Calculated properties

Calculations on the reaction CH3NC(CH3)NCH* → CH3CNCH3* + HCN* on Ru(10-11) with optB88-vdW//rev-vdW-DF2 (remark: not checked against measurements) yield a reaction energy with each species adsorbed separately of -0.42 eV.
Calculations on the reaction [C6H17N2Si]* + Mo(PhEt)2 → [C6H17N2Si]Mo(PhEt)* + PhEt (Mo(PhEt)2 = bis(ethylbenzene)molybdenum) at a full inhibitor layer of bis(dimethylamino)dimethylsilane (bound by SiMe2(NMe2)2 → SiC6H17N2* + ½ H2; 2.0 per nm²) on bare Mo(110) (1.54 nm² cell) with r²SCAN+rVV10 (remark: not checked against measurements; a structure isn't fully relaxed) yield a reaction energy between isolated reactants and isolated products of 2.33 eV.